| crystal | system | theory | remark | result |
|---|---|---|---|---|
| surface reaction CHCHCHCC_ads → CHCHCH_ads + C2_ads at the Al-terminated (001) surface of θ-CuAl$_{2}$ | - | rev-vdW-DF2 | not checked against measurements | reaction energy E$_{rxn}$, non-interacting separate adsorbates 0.32 eV |
| the reaction SiCl3N(CH3)2* → N(CH3)2* + SiCl3* on Si-terminated TiSi(210) (axes b < c < a) | - | r2SCAN+rVV10//rev-vdW-DF2 | not checked against measurements | reaction energy E$_{rxn}$, non-interacting separate adsorbates -0.80 eV |
| otherwise hydrogen-covered silicon (111) surface | reaction Cl* + H* → HCl(g) (recombinative desorption) at two neighbouring top atoms (Si-Cl and Si-H), 1.15 nm² simulation cell | RPBE//r2SCAN+rVV10 | not checked against measurements | ΔE$_{rxn}$ (separated products) 2.77 eV; pre-desorption reaction energy (to adsorbed products) 2.88 eV; desorption energy of the gas-phase product -0.11 eV |
| the reaction CH3CO* → CH3* + CO* on Ni-terminated δ-Ni2Si(100) (axes b < a < c) | - | optB88-vdW//rev-vdW-DF2 | not checked against measurements | reaction energy E$_{rxn}$, non-interacting separate adsorbates -0.43 eV |